Relaxed structures from a DFT study of these cases:
- an O vacancy with added N near the interface of amorphous HfO2 on amorphous Al2O3
- an O vacancy near the interface of amorphous HfO2 on amorphous Al2O3

They can include metastable forms and reference structures, such as a clean host or a free molecule. Learned potentials proposed many of the starting structures, and made any amorphous part.

A periodic cell (Al52Hf40NO157, charge +4, net moment 1 μB), relaxed in r2SCAN:
250
Lattice="11 0 0 0 11 0 0 0 23.3476" pbc="T T T"
O 6.64 2.713 0.006
O 0.757 4.507 0.146
Al 3.303 7.158 0.07
Hf 0.071 6.551 0.179
Hf 1.182 9.475 0.379
Hf 4.699 2.286 0.462
O 9.681 3.105 0.525
O 2.441 0.137 0.625
O 3.758 5.454 0.59
O 7.071 7.254 0.642
Hf 8.197 1.85 0.827
Hf 4.489 9.997 1.023
O 10.079 8.231 1.122
Hf 8.089 8.913 1.077
O 1.71 7.587 1.25
O 4.387 7.819 1.413
O 8.556 10.962 1.477
O 7.548 5.005 1.556
O 0.946 1.902 1.681
Hf 5.447 5.808 1.776
O 6.3 9.779 1.8
O 5.119 3.752 1.967
O 4.471 1.134 2.064
Hf 0.091 3.753 2.087
O 10.318 5.76 2.074
O 0.921 9.767 2.417
Hf 2.328 0.684 2.757
O 7.188 1.795 2.77
O 3.516 9.921 2.844
O 1.741 4.289 2.94
Hf 10.837 8.012 3.041
O 8.427 8.977 3.149
Hf 3.031 7.967 3.171
Hf 8.461 5.284 3.307
Hf 7.361 10.822 3.293
O 9.544 3.5 3.472
O 4.104 6.297 3.483
O 6.661 6.502 3.457
Hf 5.241 2.597 3.663
O 1.416 6.942 3.673
O 3.386 1.843 4.111
O 9.492 6.934 4.208
O 7.051 4.016 4.279
O 1.202 0.827 4.406
O 8.908 0.436 4.471
Hf 2.542 5.129 4.471
O 4.441 4.171 4.582
Hf 7.508 7.967 4.726
Hf 8.332 2.446 4.845
O 6.412 9.78 4.805
O 10.887 8.953 4.887
O 6.373 1.641 5.253
Hf 5.709 5.593 5.343
O 3.16 8.257 5.295
Hf 10.735 10.908 5.312
O 1.806 3.57 5.583
O 7.801 6.039 5.639
O 5.766 7.591 5.827
O 4.112 0.269 6.042
Hf 2.53 1.619 6.018
O 10.233 1.953 5.973
O 1.304 6.117 5.984
Hf 10.429 7.21 6.145
Hf 4.673 9.345 6.059
O 10.096 5.088 6.22
O 8.622 8.564 6.279
O 3.859 5.679 6.568
O 8.197 3.152 6.749
O 1.347 0.008 6.777
O 4.157 2.793 6.822
Hf 0.734 4.276 7.084
Hf 5.569 1.352 7.222
O 6.278 4.957 7.238
Hf 8.33 5.07 7.319
Hf 2.596 7.153 7.269
O 9.857 10.629 7.258
O 0.801 8.248 7.383
Hf 7.869 9.919 7.532
O 7.696 0.916 7.733
O 5.841 10.205 7.654
Hf 9.514 1.767 7.762
O 1.413 2.444 7.847
O 3.685 8.789 7.906
O 9.509 6.816 7.975
Hf 4.62 4.282 8.126
Hf 0.594 10.03 8.333
O 1.663 5.546 8.396
O 10.006 3.705 8.495
O 3.794 0.896 8.555
O 5.806 2.712 8.853
O 8.351 9.344 9.325
O 10.613 0.823 9.368
O 4.226 5.964 9.393
O 3.279 3.554 9.532
O 8.153 5.514 9.493
Hf 4.273 10.158 9.469
Hf 2.253 1.79 9.603
O 2.018 10.486 9.739
Hf 9.423 7.576 9.846
O 5.761 8.62 9.991
O 10.99 8.783 9.977
N 7.104 4.82 10.153
Hf 2.415 5.291 10.282
O 2.297 7.363 10.309
O 5.861 0.166 10.375
Hf 9.802 4.229 10.387
O 0.944 3.892 10.541
O 7.705 3.75 10.695
Hf 4.475 7.385 10.835
Hf 5.531 2.296 10.889
O 10.364 6.091 10.968
Hf 7.172 9.771 11.044
O 3.684 1.455 11.158
O 3.646 9.232 11.267
Hf 10.291 0.664 11.358
O 8.257 7.892 11.427
Hf 1.573 8.983 11.405
O 8.318 0.388 11.637
O 1.241 1.483 11.562
O 10.025 2.749 11.693
O 4.875 3.912 11.723
Al 0.807 3.186 12.186
O 3.34 5.969 12.184
O 5.876 6.687 12.173
O 10.972 10.036 12.25
Al 2.779 1.251 12.698
O 6.527 2.013 12.654
Al 10.643 6.231 12.746
Al 5.096 5.215 12.818
O 0.994 7.433 12.846
Al 7.383 7.351 12.916
O 6.876 9.191 12.972
O 0.511 4.736 13.084
Al 8.147 1.412 13.247
O 2.133 10.513 13.244
O 2.157 2.908 13.349
O 8.89 6.073 13.313
O 4.263 0.706 13.641
O 9.935 0.897 13.574
Al 2.514 6.738 13.617
O 6.5 4.56 13.907
O 3.487 8.191 14.005
Al 0.373 10.719 13.978
O 8.71 2.92 14.143
Al 5.679 1.579 14.162
Al 8.219 4.598 14.188
Al 3.619 10.069 14.271
O 7.104 0.528 14.525
O 4.479 5.745 14.473
Al 1.522 4.075 14.701
O 6.78 7.309 14.713
Al 6.85 9.775 14.651
O 0.855 1.207 15.003
Al 10.233 2.168 14.955
Al 4.897 7.548 14.996
O 1.978 5.83 15.059
O 5.187 9.488 15.221
O 10.774 9.662 15.234
Al 5.439 4.512 15.339
O 10.85 3.829 15.406
O 5.28 2.716 15.511
O 8.18 9.21 15.669
O 3.138 10.852 15.8
O 8.396 5.207 15.867
O 2.447 3.212 15.996
Al 8.163 7.38 15.957
Al 2.23 1.366 16.081
O 9.957 7.09 16.127
O 9.554 1.24 16.284
Al 9.277 10.433 16.417
Al 10.252 5.21 16.474
Al 0.042 8.465 16.515
O 4.296 7.268 16.636
Al 2.31 6.275 16.826
O 5.873 4.914 17
O 1.63 7.942 17.144
Al 4.317 10.318 17.078
Al 5.546 2.324 17.297
O 0.735 5.549 17.367
O 7.261 2.876 17.451
Al 7.657 4.71 17.452
O 7.344 7.135 17.52
O 5.391 0.643 17.559
Al 8.528 1.677 17.626
O 8.029 -0.001 17.687
O 10.329 9.688 17.651
O 2.56 1.56 17.777
Al 2.571 3.394 17.806
Al 5.582 7.566 17.82
O 3.209 5.17 17.921
O 9.58 4.43 17.978
O 5.488 9.276 17.979
O 2.938 10.084 18.231
O 4.428 3.154 18.477
Al 4.902 4.962 18.548
Al 2.112 8.66 18.707
Al 6.755 10.321 18.678
O 1.18 3.543 18.943
Al 0.19 5.047 19.044
O 9.163 2.08 19.189
O 7.63 5.157 19.184
O 5.308 6.583 19.226
Al 10.687 10.387 19.248
Al 2.679 0.515 19.297
Al 7.982 7.022 19.337
O 0.845 0.656 19.533
O 9.701 6.967 19.531
O 7.537 8.884 19.514
Al 8.832 3.862 19.656
O 0.691 9.015 19.688
O 1.11 6.273 19.99
O 3.062 7.925 19.971
O 6.697 0.446 20.155
Al 0.981 2.315 20.206
O 2.735 1.995 20.338
O 5.356 4.438 20.332
O 9.453 10.779 20.416
Al 3.967 3.205 20.453
Al 0.004 7.594 20.458
Al 8.277 1.278 20.571
O 10.306 4.249 20.562
O 3.774 10.648 20.577
Al 2.686 6.323 20.81
O 7.864 3.058 20.935
Al 5.714 6.11 21.035
O 7.264 7.006 21.097
O 2.979 4.543 21.16
Al 7.224 8.767 21.235
Al 3.969 8.895 21.187
Al 5.279 0.308 21.307
O 5.062 2.255 21.494
O 5.641 9.392 21.621
Al 6.389 3.496 21.691
O 4.314 6.982 21.771
O 0.472 2.403 21.924
O 0.108 8.124 22.172
Al 9.575 10.628 22.156
Al 10.387 3.858 22.345
O 8.522 1.022 22.352
O 8.406 9.313 22.448
O 6.348 5.103 22.486
O 1.949 6.357 22.468
O 9.458 5.552 22.724
O 3.106 8.963 22.846
Al 2.521 4.556 22.934
O 0.113 10.966 22.922
O 5.151 0.392 23.089
Al 1.338 1.524 23.289
O 2.821 2.787 23.277
Al 7.786 5.781 23.273

A periodic cell (Al52Hf40NO157, charge +4, net moment 1 μB), relaxed in r2SCAN:
250
Lattice="11 0 0 0 11 0 0 0 23.3476" pbc="T T T"
Al 3.299 7.182 0.047
O 0.752 4.519 0.163
Hf 0.052 6.553 0.276
Hf 1.203 9.497 0.312
Hf 4.691 2.295 0.465
O 9.671 3.107 0.537
O 2.455 0.162 0.58
O 3.763 5.474 0.55
O 7.077 7.25 0.672
Hf 8.167 1.872 0.823
Hf 4.498 10.017 1.038
O 10.02 8.223 1.149
Hf 8.04 8.944 1.067
O 1.766 7.625 1.212
O 4.395 7.864 1.364
O 8.573 10.998 1.48
O 7.495 4.977 1.586
O 0.966 1.913 1.683
Hf 5.401 5.831 1.8
O 6.306 9.82 1.832
O 4.438 1.126 2.045
O 5.08 3.761 1.962
O 10.19 5.618 2.021
Hf 0.044 3.731 2.119
O 0.897 9.901 2.329
O 7.101 1.806 2.673
Hf 2.346 0.72 2.751
O 3.476 9.922 2.839
O 1.714 4.403 2.858
Hf 2.888 7.994 3.1
Hf 10.658 8.428 3.106
O 8.455 9.066 3.153
Hf 8.47 5.282 3.31
O 3.944 6.319 3.35
Hf 7.396 10.909 3.332
O 9.542 3.481 3.533
O 6.606 6.473 3.484
Hf 5.292 2.621 3.662
O 1.152 7.241 3.668
O 3.448 1.873 4.107
O 9.436 7.006 4.128
O 1.258 0.854 4.432
O 7.082 4.008 4.352
Hf 2.603 5.061 4.409
O 8.941 0.552 4.506
O 4.506 4.24 4.551
Hf 7.482 7.967 4.689
O 6.383 9.789 4.748
Hf 8.379 2.517 5.021
O 10.79 9.193 4.963
O 6.435 1.613 5.218
O 3.171 8.246 5.275
Hf 10.755 0.139 5.456
O 1.827 3.514 5.468
Hf 5.782 5.579 5.472
O 7.811 6.083 5.679
O 5.763 7.598 5.832
O 1.381 6.075 5.859
Hf 2.609 1.653 6.039
Hf 10.498 7.23 5.996
Hf 4.712 9.37 6.017
O 4.16 0.29 6.055
O 10.281 2.071 6.147
O 10.124 5.132 6.103
O 8.618 8.632 6.173
O 3.944 5.659 6.611
O 1.403 0.096 6.849
O 4.282 2.823 6.803
O 8.18 3.203 6.899
Hf 0.775 4.278 6.974
Hf 2.658 7.208 7.078
Hf 5.623 1.335 7.232
O 0.877 8.247 7.278
O 6.328 5.014 7.39
Hf 8.437 5.142 7.389
O 9.885 10.687 7.413
Hf 7.907 9.903 7.475
O 7.684 0.896 7.621
O 5.867 10.154 7.628
O 1.734 2.597 7.827
O 9.604 6.953 7.793
O 3.683 8.794 7.879
Hf 9.448 1.812 8.022
Hf 4.642 4.277 8.174
O 10.237 3.829 8.333
O 1.812 5.536 8.3
Hf 0.64 9.987 8.335
O 3.902 0.927 8.63
O 5.883 2.721 8.879
O 8.343 9.22 9.237
O 0.029 0.922 9.367
O 8.456 5.484 9.459
O 4.288 5.921 9.547
Hf 4.252 10.102 9.461
Hf 2.17 1.752 9.615
Hf 9.466 7.411 9.741
O 2.09 10.427 9.715
O 3.527 3.49 9.846
O 0.02 8.748 9.942
O 8.945 2.292 9.966
O 5.699 8.558 10.028
Hf 9.786 4.149 10.245
Hf 2.367 5.314 10.193
O 5.895 0.145 10.329
O 1.026 3.789 10.434
O 2.309 7.323 10.527
Hf 5.307 2.106 10.753
O 10.604 6.05 10.823
Hf 7.22 9.656 10.906
Hf 4.428 7.362 10.989
O 3.568 1.224 11.162
N 6.377 4.195 11.155
Hf 10.202 1.103 11.287
O 8.258 7.814 11.3
O 3.64 9.247 11.315
O 7.479 4.406 11.404
Hf 1.516 9.086 11.401
O 8.432 0.115 11.628
O 1.214 1.579 11.642
O 10.167 3.138 12.026
Al 0.921 3.365 12.196
O 3.402 5.786 12.236
O 10.931 10.326 12.186
O 5.881 6.58 12.291
O 6.617 1.885 12.374
Al 10.687 6.272 12.565
Al 2.707 1.256 12.728
O 4.714 3.318 12.7
Al 7.441 7.387 12.8
O 0.837 7.605 12.835
Al 4.99 5.076 12.914
O 6.955 9.149 12.926
O 0.913 5.047 13.013
Al 7.932 0.993 13.086
O 9.034 6.067 13.134
O 2.123 10.438 13.234
O 2.104 2.905 13.448
Al 2.227 6.588 13.467
O 9.597 1.266 13.636
O 4.187 0.734 13.658
Al 5.48 1.948 13.843
O 3.233 8.052 13.93
Al 0.41 10.594 13.897
O 6.653 4.357 14.038
Al 3.62 10.016 14.201
Al 8.008 5.357 14.343
O 6.867 0.577 14.439
O 4.65 5.712 14.58
O 7.286 7.017 14.617
Al 6.736 9.832 14.552
Al 1.596 4.087 14.742
O 5.154 9.19 14.926
O 0.882 1.057 14.95
Al 10.413 2.079 14.995
Al 4.516 7.465 14.984
O 2.083 5.804 15.098
O 10.835 3.801 15.238
O 10.674 9.667 15.191
Al 5.518 4.435 15.416
O 5.216 2.692 15.555
O 8.056 9.352 15.646
O 3.196 10.752 15.8
O 8.513 4.974 15.938
O 2.38 3.13 16.035
Al 8.204 7.617 16.035
Al 2.276 1.291 16.056
O 9.913 7.115 16.169
O 9.576 1.316 16.314
Al 9.235 10.501 16.411
Al 10.254 5.144 16.475
Al 0.014 8.49 16.509
O 4.138 7.249 16.677
Al 2.332 6.278 16.852
O 5.91 4.931 17.047
O 1.561 7.928 17.166
Al 5.538 2.287 17.308
O 0.745 5.499 17.315
Al 4.175 10.393 17.255
O 7.244 2.859 17.489
Al 7.674 4.665 17.491
O 7.294 7.192 17.475
O 10.302 9.734 17.624
O 8.007 0.057 17.673
O 5.371 0.625 17.685
Al 8.549 1.718 17.674
O 2.616 1.476 17.764
Al 2.596 3.335 17.825
Al 5.515 7.564 17.784
O 3.199 5.128 17.933
O 5.428 9.281 17.862
O 9.637 4.399 18.032
O 2.8 10.065 18.299
O 4.426 3.134 18.481
Al 4.893 4.952 18.568
Al 6.679 10.381 18.626
Al 2.011 8.613 18.75
O 1.181 3.501 18.912
Al 0.223 5.01 19.02
O 9.189 2.095 19.23
O 7.657 5.185 19.182
O 5.295 6.593 19.2
Al 7.927 7.067 19.318
Al 10.638 10.393 19.261
Al 2.611 0.511 19.362
O 7.46 8.94 19.448
O 0.791 0.677 19.543
O 9.637 7.046 19.535
Al 8.856 3.893 19.703
O 0.615 9.017 19.726
O 1.081 6.301 19.941
O 3.035 7.927 19.968
O 6.678 0.471 20.147
Al 0.924 2.338 20.23
O 2.689 2.012 20.345
O 5.328 4.458 20.333
O 9.402 10.775 20.418
Al 3.934 3.213 20.474
Al 10.941 7.582 20.503
Al 8.249 1.294 20.58
O 10.353 4.247 20.58
O 3.765 10.667 20.562
Al 2.651 6.332 20.812
O 7.843 3.08 20.923
Al 5.71 6.139 21.036
O 7.223 7.073 21.044
O 2.938 4.554 21.145
Al 7.207 8.826 21.186
Al 3.96 8.903 21.173
Al 5.269 0.327 21.309
O 5.044 2.268 21.485
O 5.623 9.418 21.593
Al 6.373 3.521 21.687
O 4.298 6.996 21.749
O 0.458 2.414 21.95
O 0.084 8.113 22.21
Al 9.549 10.648 22.164
O 8.5 1.043 22.346
Al 10.397 3.885 22.383
O 6.386 5.138 22.449
O 8.366 9.34 22.442
O 1.92 6.367 22.461
O 9.453 5.567 22.722
O 3.098 8.989 22.799
Al 2.503 4.578 22.939
O 0.108 10.973 22.884
O 5.177 0.403 23.088
Al 1.353 1.546 23.293
O 6.618 2.749 23.332
O 2.822 2.81 23.26
Al 7.792 5.759 23.335

A periodic cell (Al52Hf40NO157, charge +3), relaxed in r2SCAN:
250
Lattice="11 0 0 0 11 0 0 0 23.3476" pbc="T T T"
Al 3.336 7.176 0.069
O 0.781 4.506 0.151
Hf 0.09 6.545 0.255
Hf 1.231 9.481 0.345
Hf 4.724 2.261 0.455
O 9.697 3.093 0.516
O 2.467 0.145 0.597
O 3.786 5.465 0.575
O 7.14 7.283 0.595
Hf 8.201 1.85 0.823
Hf 8.111 8.944 1.104
Hf 4.527 10.009 1.058
O 1.808 7.617 1.207
O 10.104 8.235 1.159
O 4.435 7.846 1.395
O 8.614 10.99 1.482
O 7.514 5.008 1.568
O 0.977 1.91 1.673
Hf 5.422 5.794 1.814
O 6.347 9.814 1.809
O 5.104 3.736 1.944
O 4.459 1.107 2.037
O 10.227 5.646 2.025
Hf 0.069 3.738 2.121
O 0.938 9.855 2.368
O 7.11 1.794 2.664
Hf 2.323 0.69 2.764
O 1.726 4.391 2.88
O 3.51 9.921 2.852
Hf 2.962 7.985 3.135
Hf 10.733 8.304 3.142
O 8.473 9.051 3.173
Hf 8.479 5.295 3.312
Hf 7.393 10.898 3.342
O 4.017 6.309 3.408
O 9.555 3.499 3.535
O 6.641 6.499 3.465
O 1.259 7.132 3.639
Hf 5.261 2.598 3.663
O 3.42 1.833 4.1
O 9.456 6.987 4.174
O 7.087 4.031 4.331
O 1.196 0.852 4.421
O 8.921 0.556 4.509
O 4.482 4.209 4.534
Hf 2.562 5.115 4.455
Hf 7.467 7.992 4.718
O 6.336 9.795 4.719
Hf 8.367 2.527 5.026
O 10.807 9.139 4.964
O 6.408 1.633 5.212
O 3.137 8.251 5.288
Hf 5.747 5.6 5.407
Hf 10.717 0.097 5.467
O 1.791 3.537 5.472
O 7.78 6.114 5.703
O 5.729 7.612 5.81
O 1.298 6.095 5.898
Hf 2.541 1.65 6.035
O 4.1 0.285 6.092
O 10.243 2.066 6.144
Hf 10.389 7.244 6.122
Hf 4.659 9.361 6.05
O 10.047 5.17 6.212
O 8.575 8.688 6.211
O 3.852 5.664 6.508
O 1.358 0.056 6.834
O 4.194 2.807 6.763
O 8.142 3.218 6.897
Hf 0.707 4.26 6.991
Hf 5.579 1.354 7.221
Hf 2.589 7.175 7.175
O 6.251 5.058 7.33
O 0.815 8.232 7.322
O 9.85 10.685 7.428
Hf 8.334 5.149 7.465
O 7.653 0.893 7.623
Hf 7.877 9.903 7.605
O 5.834 10.177 7.653
O 1.623 2.538 7.817
O 9.425 6.997 7.898
O 3.655 8.789 7.888
Hf 9.416 1.816 8.034
Hf 4.559 4.301 8.096
O 1.706 5.506 8.312
O 10.175 3.828 8.372
Hf 0.602 9.995 8.372
O 3.904 0.986 8.715
O 5.85 2.796 8.755
O 10.971 0.898 9.384
O 4.158 5.986 9.36
O 8.347 9.35 9.409
Hf 4.259 10.144 9.487
O 8.349 5.425 9.577
Hf 2.082 1.756 9.66
O 3.391 3.5 9.667
O 2.065 10.465 9.72
Hf 9.385 7.423 9.879
O 10.985 8.696 9.913
O 8.89 2.271 9.966
O 5.726 8.627 10.018
Hf 2.328 5.303 10.217
Hf 9.719 4.125 10.285
O 5.816 0.184 10.444
O 2.248 7.331 10.4
O 0.968 3.77 10.479
Hf 5.174 2.304 10.628
Hf 4.413 7.378 10.845
O 10.503 6.043 10.937
Hf 7.158 9.768 11.071
Hf 10.1 1.017 11.31
O 3.461 1.406 11.257
O 3.599 9.217 11.275
Hf 1.469 9.041 11.392
O 5.245 4.045 11.495
O 8.289 7.885 11.479
O 1.08 1.545 11.732
O 8.202 0.361 11.864
O 10.059 3.075 12.066
O 10.828 10.207 12.056
Al 0.848 3.331 12.233
O 3.38 5.876 12.171
O 5.872 6.732 12.159
N 6.767 2.155 12.26
Al 5.152 5.222 12.747
Al 10.675 6.267 12.686
Al 2.611 1.258 12.813
O 5.68 1.94 12.839
Al 7.376 7.34 12.915
O 0.937 7.549 12.875
O 6.821 9.152 12.98
O 0.811 4.963 13.067
O 1.997 10.39 13.166
O 8.971 6.053 13.324
O 2.218 2.997 13.362
Al 8.135 1.378 13.453
Al 2.408 6.651 13.539
O 9.862 0.915 13.64
O 6.608 4.618 13.822
Al 0.255 10.704 13.827
O 3.952 0.675 13.927
O 3.421 8.096 13.996
Al 8.309 4.59 14.182
Al 3.391 9.926 14.268
O 8.617 2.875 14.379
O 4.564 5.757 14.45
O 6.966 0.493 14.511
Al 6.806 9.699 14.646
Al 1.614 4.09 14.718
O 6.792 7.337 14.735
Al 5.364 1.282 14.781
O 0.897 1.201 14.862
Al 10.276 2.182 14.949
Al 4.858 7.517 14.974
O 2.07 5.824 15.111
O 5.106 9.466 15.199
O 10.741 9.691 15.192
O 10.87 3.886 15.295
Al 5.589 4.621 15.286
O 5.27 2.919 15.475
O 8.18 9.23 15.66
O 2.832 10.524 15.848
O 8.41 5.254 15.865
O 2.404 3.117 16.012
Al 8.194 7.387 15.957
Al 2.205 1.226 16.054
O 9.995 7.111 16.123
O 9.659 1.239 16.32
Al 10.273 5.223 16.446
Al 9.324 10.435 16.369
Al 0.085 8.493 16.473
O 5.158 0.775 16.62
O 4.368 7.359 16.673
Al 2.301 6.257 16.85
Al 4.293 10.204 16.923
O 5.947 4.947 16.997
Al 5.52 2.404 17.19
O 1.647 7.934 17.153
O 7.253 2.826 17.434
Al 7.708 4.651 17.432
O 0.734 5.534 17.372
O 7.404 7.219 17.548
O 8.021 0.015 17.639
Al 8.57 1.68 17.609
O 10.358 9.701 17.632
O 2.579 1.474 17.755
Al 2.585 3.323 17.789
Al 5.656 7.668 17.839
O 9.585 4.355 17.914
O 3.24 5.139 17.892
O 5.622 9.437 17.963
O 3.067 10.037 18.275
O 4.458 3.114 18.441
Al 4.935 4.995 18.511
Al 2.152 8.646 18.709
Al 7.006 10.189 18.777
O 1.192 3.521 18.921
Al 0.214 5.052 19.054
O 9.196 2.064 19.177
O 7.679 5.134 19.15
O 5.357 6.623 19.207
Al 10.72 10.369 19.245
Al 2.713 0.482 19.302
Al 8.066 6.956 19.332
O 9.794 6.846 19.513
O 0.885 0.626 19.553
Al 8.873 3.841 19.641
O 7.729 8.82 19.582
O 0.707 8.984 19.677
O 1.181 6.252 19.98
O 3.093 7.92 19.981
O 6.728 0.448 20.072
Al 1.012 2.305 20.201
O 2.768 2.001 20.293
O 5.373 4.448 20.28
Al 3.996 3.209 20.439
O 9.471 10.779 20.396
Al 0.058 7.549 20.473
Al 8.301 1.288 20.558
O 10.336 4.232 20.551
O 3.801 10.659 20.597
Al 2.734 6.317 20.831
O 7.877 3.051 20.899
Al 5.747 6.101 21.02
O 7.322 6.95 21.073
O 3.02 4.536 21.168
Al 4.014 8.896 21.179
Al 5.326 0.297 21.284
Al 7.297 8.688 21.292
O 5.104 2.239 21.445
O 5.715 9.378 21.512
Al 6.415 3.488 21.677
O 4.36 6.979 21.763
O 0.506 2.407 21.917
Al 9.596 10.64 22.148
O 0.124 8.093 22.181
O 8.519 1.015 22.327
Al 10.423 3.873 22.357
O 6.387 5.093 22.451
O 1.976 6.354 22.47
O 8.454 9.316 22.464
O 9.487 5.553 22.719
O 3.161 8.979 22.817
Al 2.543 4.561 22.945
O 0.142 10.962 22.888
O 5.204 0.363 23.065
Al 1.374 1.534 23.288
O 6.651 2.713 23.32
O 2.857 2.787 23.258
Al 7.81 5.764 23.293
